DFT results

Calculations on TaNbW6 (space group Cmmm) with DFT-r2SCAN yield a bulk modulus of 287 GPa.
Calculations on C8H12N2S2Zn2 (space group Cmc21) with r2SCAN+rVV10 yield a bulk modulus of 30 GPa.